Calculated properties

O₅PaPbV (C2/c) | DFT (r2SCAN) | electron density of states mass: 2.1 m_e | effective density of conduction states at 300 K: 7.7e+19 per cm³ | distance to the next conduction band of its spin: 0.33 eV | distance to the conduction bottom of the other spin: 0.08 eV | hole mass: 3.7 m_e | hole density of states mass: 2.6 m_e
AlTe₈V₄ (F4̄3m) | r2SCAN+rVV10 | electron density of states mass: 6.9 m_e | effective density of conduction states at 300 K: 4.6e+20 per cm³ | distance to the next conduction band of its spin: 0.00 eV | distance to the conduction bottom of the other spin: 0.03 eV | hole mass: 2.0 m_e | hole density of states mass: 1.3 m_e
Ba3CeSe7 (Imm2) | r2SCAN+rVV10 | electron density of states mass: 26 m_e | effective density of conduction states at 300 K: 3.2e+21 per cm³ | distance to the next conduction band: 0.00 eV | hole mass: 2.2 m_e | hole density of states mass: 6.0 m_e | effective density of valence states at 300 K: 3.7e+20 per cm³
monoclinic Ba₂CuO₇Si₂ | DFT (r2SCAN) | electron density of states mass: 14 m_e | effective density of conduction states at 300 K: 1.3e+21 per cm³ | distance to the next conduction band of its spin: 2.80 eV | hole mass: 7.3 m_e | hole density of states mass: 14 m_e | effective density of valence states at 300 K: 1.2e+21 per cm³
C₁₂H₂₀Ca₂CuN₆O₂₂ (P1̄) | r2SCAN+rVV10 | electron density of states mass: 13 m_e | effective density of conduction states at 300 K: 1.2e+21 per cm³ | distance to the next conduction band of its spin: 0.50 eV | distance to the conduction bottom of the other spin: 0.48 eV | hole mass: 47 m_e | hole density of states mass: 11 m_e
Cl₆RuV (P31m) | r2SCAN+U+rVV10 | electron density of states mass: 3.2 m_e | effective density of conduction states at 300 K: 1.4e+20 per cm³ | distance to the next conduction band of its spin: 0.30 eV | distance to the conduction bottom of the other spin: 1.50 eV | hole mass: 3.2 m_e | hole density of states mass: 3.7 m_e
Cr₂Na₂Se₆Ti (C2/m) | DFT (r2SCAN) | electron density of states mass: 4.0 m_e | effective density of conduction states at 300 K: 2e+20 per cm³ | distance to the next conduction band of its spin: 0.01 eV | distance to the conduction bottom of the other spin: 0.06 eV | hole mass: 0.94 m_e | hole density of states mass: 1.4 m_e
Sr2FeScO5 (Cmc21) | r2SCAN+U | electron density of states mass: 21 m_e | effective density of conduction states at 300 K: 2.3e+21 per cm³ | distance to the next conduction band of its spin: 0.00 eV | hole mass: 2.8 m_e | hole density of states mass: 3.3 m_e | effective density of valence states at 300 K: 1.5e+20 per cm³
CaCl₆Cs₂Tl₂ (C2/m) | r2SCAN+rVV10 | electron density of states mass: 1.5 m_e | effective density of conduction states at 300 K: 4.6e+19 per cm³ | distance to the next conduction band: 0.55 eV | hole mass: 2.4 m_e | hole density of states mass: 4.9 m_e | effective density of valence states at 300 K: 2.7e+20 per cm³
K₆O₅Pb₂ (P1̄) | DFT (r2SCAN) | electron density of states mass: 1.5 m_e | effective density of conduction states at 300 K: 4.8e+19 per cm³ | distance to the next conduction band: 0.30 eV | hole mass: 10 m_e | hole density of states mass: 8.4 m_e | effective density of valence states at 300 K: 6.1e+20 per cm³
SrLaFeTiO6 (F-43m) | r2SCAN+U | electron density of states mass: 6.2 m_e | effective density of conduction states at 300 K: 3.9e+20 per cm³ | distance to the next conduction band of its spin: 0.01 eV | hole mass: 1.2 m_e | hole density of states mass: 3.0 m_e | effective density of valence states at 300 K: 1.3e+20 per cm³
F₈MoPb₂Rb (P2/m) | r2SCAN+U | electron density of states mass: 1.1 m_e | effective density of conduction states at 300 K: 3.1e+19 per cm³ | distance to the next conduction band of its spin: 0.25 eV | hole mass: 22 m_e | hole density of states mass: 14 m_e | effective density of valence states at 300 K: 1.3e+21 per cm³
Ce₂LaNa₃S₆ (C2/m) | r2SCAN+rVV10 | electron density of states mass: 1.6 m_e | effective density of conduction states at 300 K: 5.1e+19 per cm³ | distance to the next conduction band of its spin: 0.05 eV | distance to the conduction bottom of the other spin: 0.13 eV | hole mass: 44 m_e | hole density of states mass: 14 m_e
F₆Rb₂Zn (Fm3̄m) | DFT (r2SCAN) | electron density of states mass: 5.2 m_e | effective density of conduction states at 300 K: 3e+20 per cm³ | distance to the next conduction band of its spin: 0.08 eV | hole mass: 14 m_e | hole density of states mass: 12 m_e | effective density of valence states at 300 K: 1e+21 per cm³
Ac₄AgLiO₈ (Cmmm) | DFT (r2SCAN) | electron density of states mass: 2.8 m_e | effective density of conduction states at 300 K: 1.2e+20 per cm³ | distance to the next conduction band: 4.13 eV | hole mass: 2.1 m_e | hole density of states mass: 4.8 m_e | effective density of valence states at 300 K: 2.6e+20 per cm³
triclinic GdKMo₂O₈ | DFT (r2SCAN) | electron density of states mass: 13 m_e | effective density of conduction states at 300 K: 1.2e+21 per cm³ | distance to the next conduction band of its spin: 0.01 eV | hole mass: 10 m_e | hole density of states mass: 13 m_e | effective density of valence states at 300 K: 1.1e+21 per cm³
Mn2GeCl6 (C2/m) | r2SCAN+U+rVV10 | electron density of states mass: 5.7 m_e | effective density of conduction states at 300 K: 3.4e+20 per cm³ | distance to the next conduction band of its spin: 0.00 eV | hole mass: 3.2 m_e | hole density of states mass: 10 m_e | effective density of valence states at 300 K: 8.2e+20 per cm³
AsO₅Pu (C2/c) | DFT (r2SCAN) | electron density of states mass: 24 m_e | effective density of conduction states at 300 K: 2.9e+21 per cm³ | distance to the next conduction band of its spin: 0.05 eV | hole mass: 9.4 m_e | hole density of states mass: 12 m_e | effective density of valence states at 300 K: 9.9e+20 per cm³
CeP₂S₆ (P4₂/m) | r2SCAN+rVV10 | electron density of states mass: 29 m_e | effective density of conduction states at 300 K: 3.9e+21 per cm³ | distance to the next conduction band: 0.00 eV | hole mass: 2.9 m_e | hole density of states mass: 4.5 m_e | effective density of valence states at 300 K: 2.4e+20 per cm³
BiIn₂S₄ (P4/nnc) | r2SCAN+rVV10 | electron density of states mass: 1.3 m_e | effective density of conduction states at 300 K: 3.7e+19 per cm³ | distance to the next conduction band: 0.04 eV | hole mass: 2.2 m_e | hole density of states mass: 3.6 m_e | effective density of valence states at 300 K: 1.7e+20 per cm³
Br₃OTa (C2/m) | r2SCAN+rVV10 | electron density of states mass: 5.3 m_e | effective density of conduction states at 300 K: 3.1e+20 per cm³ | distance to the next conduction band: 0.00 eV | hole mass: 1.8 m_e | hole density of states mass: 3.7 m_e | effective density of valence states at 300 K: 1.8e+20 per cm³
PaSb₂Se₆Tl₂ (C2/m) | r2SCAN+rVV10 | electron density of states mass: 1.7 m_e | effective density of conduction states at 300 K: 5.4e+19 per cm³ | distance to the next conduction band of its spin: 0.00 eV | hole density of states mass: 20 m_e | effective density of valence states at 300 K: 2.3e+21 per cm³ | distance to the next valence band of its spin: 1.10 eV
Ca₂GeS₄ (P2₁) | DFT (r2SCAN) | electron density of states mass: 1.0 m_e | effective density of conduction states at 300 K: 2.5e+19 per cm³ | distance to the next conduction band: 0.19 eV | hole mass: 1.5 m_e | hole density of states mass: 2.5 m_e | effective density of valence states at 300 K: 9.8e+19 per cm³
SnGe2S6 (C2/c) | r2SCAN+rVV10 | electron density of states mass: 0.55 m_e | effective density of conduction states at 300 K: 1e+19 per cm³ | distance to the next conduction band: 0.58 eV | hole mass: 1.8 m_e | hole density of states mass: 2.7 m_e | effective density of valence states at 300 K: 1.1e+20 per cm³
Rb2Fe(SO4)2·6H2O (P21/c) | r2SCAN+U | electron density of states mass: 7.5 m_e | effective density of conduction states at 300 K: 5.1e+20 per cm³ | distance to the next conduction band of its spin: 0.00 eV | distance to the conduction bottom of the other spin: 0.02 eV | hole density of states mass: 23 m_e | effective density of valence states at 300 K: 2.7e+21 per cm³
BiHgKS₃ (P2₁/m) | r2SCAN+rVV10 | electron density of states mass: 1.1 m_e | effective density of conduction states at 300 K: 3e+19 per cm³ | distance to the next conduction band: 0.24 eV | hole mass: 1.3 m_e | hole density of states mass: 4.8 m_e | effective density of valence states at 300 K: 2.6e+20 per cm³
Br₈Cd₃Mn (R3̄m) | r2SCAN+U+rVV10 | electron density of states mass: 0.31 m_e | effective density of conduction states at 300 K: 4.3e+18 per cm³ | distance to the next conduction band of its spin: 0.30 eV | hole mass: 1.9 m_e | hole density of states mass: 2.7 m_e | effective density of valence states at 300 K: 1.1e+20 per cm³
CoF₆Ra (C2/m) | r2SCAN+U | electron density of states mass: 28 m_e | effective density of conduction states at 300 K: 3.6e+21 per cm³ | distance to the next conduction band of its spin: 0.41 eV | hole mass: 11 m_e | hole density of states mass: 8.0 m_e | effective density of valence states at 300 K: 5.7e+20 per cm³
MgMoN₄Zn₂ (I4̄2m) | DFT (r2SCAN) | electron density of states mass: 0.70 m_e | effective density of conduction states at 300 K: 1.5e+19 per cm³ | distance to the next conduction band: 0.70 eV | hole mass: 1.1 m_e | hole density of states mass: 1.8 m_e | effective density of valence states at 300 K: 6.1e+19 per cm³
K₄N₈U₃Zn (R3̄m) | DFT (r2SCAN) | electron density of states mass: 2.3 m_e | effective density of conduction states at 300 K: 8.5e+19 per cm³ | distance to the next conduction band: 0.32 eV | hole mass: 1.7 m_e | hole density of states mass: 4.5 m_e | effective density of valence states at 300 K: 2.4e+20 per cm³
C₂₆H₃₀N₈NiS₄ (P1̄) | r2SCAN+rVV10 | electron density of states mass: 19 m_e | effective density of conduction states at 300 K: 2.1e+21 per cm³ | distance to the next conduction band: 0.18 eV | hole density of states mass: 15 m_e | effective density of valence states at 300 K: 1.4e+21 per cm³ | distance to the next valence band: 0.80 eV
Na₂O₂Pt (Immm) | DFT (r2SCAN) | electron density of states mass: 1.9 m_e | effective density of conduction states at 300 K: 6.3e+19 per cm³ | distance to the next conduction band: 2.17 eV | hole mass: 2.6 m_e | hole density of states mass: 7.3 m_e | effective density of valence states at 300 K: 4.9e+20 per cm³